First-principles data

Task: estimate the rev-vdW-DF2//r²SCAN+rVV10 result for iodoethane adsorbed on clean molybdenum (110) surface (cell footprint 1.12 nm²) (remark: this method missed its lab check on desorption).
Answer: energy change on adsorption of the intact molecule (negative if bound) -1.41 eV

Task: estimate the r²SCAN+rVV10 result for tricarbonyl(trimethylenemethane)ruthenium adsorbed on a full inhibitor layer of 3-hexyne (bound by hexyne + H* → C6H11*; 2.7 per nm²) on Mo native oxide, modeled as a-MoO3 with 4.1 OH/nm² (cell footprint 1.46 nm²) (remark: not checked against measurements; one patch of a glass that a learned potential made).
Answer: energy change on adsorption of the intact molecule (negative if bound) -0.54 eV

Q: What does ωB97M-V//r²SCAN+rVV10 give for tetrakis(dimethylamido)titanium adsorbed on OH-terminated amorphous SiO2 (4.1 OH nm⁻²) (cell footprint 1.45 nm²) (remark: not checked against measurements; one patch of a glass that a learned potential made; the slab has a lower form)?
A: The energy change on adsorption of the intact molecule (negative if bound) is -1.20 eV.

Q: What does rev-vdW-DF2//r²SCAN+rVV10 give for isopropoxodimethylaluminium adsorbed on a full inhibitor layer of acetylacetone (enol) (bound by Hacac → C5H7O2* + ½ H2; 2.7 per nm²) on clean copper (111) surface (cell footprint 1.48 nm²) (remark: not checked against measurements; the inhibitors move aside, over an unknown barrier)?
A: The energy change on adsorption of the intact molecule (negative if bound) is -1.12 eV.

Q: What does rev-vdW-DF2//r²SCAN+rVV10 give for Mo(CO)6 adsorbed on a full inhibitor layer of butyl(dimethylamino)dimethylsilane (bound by SiMe2(nBu)(NMe2) + H* → SiC6H15* + C2H7N; 2.7 per nm²), less one molecule per cell, on amorphous Al2O3 with 7.2 OH per nm² (1.11 nm² cell) (remark: not checked against measurements; one patch of a glass that a learned potential made; the reference layer relaxed to a lower form; the slab has a lower form)?
A: The energy change on adsorption of the intact molecule (negative if bound) is -0.40 eV.

Task: estimate the optB88-vdW//r²SCAN+rVV10 result for dicarbonyl(cyclopentadienyl)(ethyl)ruthenium adsorbed on amorphous WO3 with 4.1 × 10¹⁴ OH/cm² (model of W native oxide) (cell footprint 1.46 nm²) (remark: not checked against measurements; one patch of a glass that a learned potential made).
Answer: energy change on adsorption of the intact molecule (negative if bound) -0.93 eV

Q: What does r²SCAN+rVV10 give for MoO2Cl2 adsorbed on a full inhibitor layer of ethanol (bound by EtOH → C2H5O* + ½ H2; 5.7 per nm²) on clean ruthenium (0001) surface (cell footprint 1.57 nm²) (remark: not checked against measurements; the adsorbed precursor is ionized, so this holds only at about one per cell)?
A: The energy change on adsorption of the intact molecule (negative if bound) is -0.72 eV.

Q: What does rev-vdW-DF2//r²SCAN+rVV10 give for pyridine adsorbed on hydroxylated (-111) surface of monoclinic ZrO2, with 4.5 bridging OH groups per nm² (cell footprint 1.33 nm²) (remark: not checked against measurements; includes a rearrangement of the surface)?
A: The energy change on adsorption of the intact molecule (negative if bound) is -1.13 eV.

Q: What does r²SCAN+rVV10 give for ethanethiol adsorbed on bare TiN(100) (1.16 nm² cell) (remark: not checked against measurements)?
A: The energy change on adsorption of the intact molecule (negative if bound) is -0.85 eV.

Q: What does rev-vdW-DF2//r²SCAN+rVV10 give for MoCl5 adsorbed on a full inhibitor layer of trimethoxy(propyl)silane (bound by Si(nPr)(OMe)3 → SiC5H13O2* + CH3O*; 1.3 per nm²) on pristine C54-TiSi2(001) (cell footprint 1.57 nm²) (remark: not checked against measurements; includes a rearrangement of the surface; its electronic state is in doubt; the inhibitors move aside, over an unknown barrier; the slab has a lower form)?
A: The energy change on adsorption of the intact molecule (negative if bound) is -5.00 eV.

Task: estimate the optB88-vdW//r²SCAN+rVV10 result for tetrakis(dimethylamido)hafnium adsorbed on a full inhibitor layer of butylamine (bound by BuNH2 + OH* → C4H10N* + H2O; 4.2 per nm²), less one molecule per cell, on amorphous HfO2 with 6.7 OH per nm² (1.19 nm² cell) (remark: not checked against measurements; one patch of a glass that a learned potential made; the adsorbed precursor has a lower state, perhaps behind a barrier).
Answer: energy change on adsorption of the intact molecule (negative if bound) -1.13 eV

Task: estimate the rev-vdW-DF2//r²SCAN+rVV10 result for (1-ethyl-1,4-cyclohexadiene)(ethylbenzene)ruthenium adsorbed on clean tungsten (110) surface (cell footprint 1.13 nm²) (remark: this method missed its lab check on desorption; crowded by its periodic images; the adsorbed molecule has a nearly broken bond).
Answer: energy change on adsorption of the intact molecule (negative if bound) -4.84 eV

Task: estimate the optB88-vdW//r²SCAN+rVV10 result for bis(cyclopentadienyl)ruthenium adsorbed on a full inhibitor layer of butanal (bound by butanal → C4H8O*; 0.9 per nm²) on a-Si3N4 surface bearing 4.3 NH2 groups and 4.3 NH groups per nm² (cell footprint 1.16 nm²) (remark: not checked against measurements; one patch of a glass that a learned potential made; the slab has a lower form).
Answer: energy change on adsorption of the intact molecule (negative if bound) -1.06 eV

Task: estimate the HSE06-D3(BJ)//r²SCAN+rVV10 result for SiH2I2 adsorbed on Si(100)-(2×1), with one H on each dimer atom (1.18 nm² cell) (remark: not checked against measurements).
Answer: energy change on adsorption of the intact molecule (negative if bound) -0.62 eV

Task: estimate the r²SCAN+rVV10 result for trimethoxy(propyl)silane adsorbed on Cu native-oxide surrogate, Cu2O(100) with 5.6 bridging OH per square nanometer (cell footprint 1.43 nm²) (remark: not checked against measurements).
Answer: energy change on adsorption of the intact molecule (negative if bound) -1.13 eV

Q: What does r²SCAN+rVV10 give for butylphosphonic acid adsorbed on AlN(0001) with 3/4 ML NH2 and 1/4 ML NH3 on the top-layer Al atoms (cell footprint 1.00 nm²) (remark: not checked against measurements; the polar slab has an unscreened field)?
A: The energy change on adsorption of the intact molecule (negative if bound) is -1.08 eV.

Q: What does r²SCAN+rVV10 give for MoF6 adsorbed on OH-terminated amorphous Ta2O5 (4.7 OH nm⁻²) (cell footprint 1.27 nm²) (remark: not checked against measurements; includes a surface proton's move; one patch of a glass that a learned potential made; the slab has a lower form)?
A: The energy change on adsorption of the intact molecule (negative if bound) is -1.63 eV.

Task: estimate the rev-vdW-DF2//r²SCAN+rVV10 result for HfCl4 adsorbed on a full inhibitor layer of acetic acid (bound by AcOH → C2H3O2* + ½ H2; 6.8 per nm²) on bare Co(0001) (1.47 nm² cell) (remark: not checked against measurements).
Answer: energy change on adsorption of the intact molecule (negative if bound) -0.29 eV